monoclinic GaAlO3 (C2/m), (001) surface, 5.5 Å film by LDA => E_vac − E_CBM 5.20 eV
yttrium dialuminide (Fd-3m) by r²SCAN+SOC (remark: doubtful) => DOS near EF (about ±0.4 eV) 0.453 states/eV per atom